{"formula": "low-cristobalite SiO2(101) (single-silanol coverage: 4.9 nm⁻²)", "case": "band of the rock of NH2 bonded to Hf and N (mixed with the twist of NH2 bonded to Hf and N; one mode per cell) at the reacting site after the step O-HfCl3* + N2H4 → O-HfCl2(NHNH2)* + HCl (earlier: HfCl4 binds at O-H and loses Cl as HCl), cell area 1.6 nm²", "xc": "PBEsol", "remark": "not checked against measurements; another conformer than in r2SCAN+rVV10; the product may have lower forms", "infrared intensity (per cell, field normal to the surface) [km/mol]": 0.6}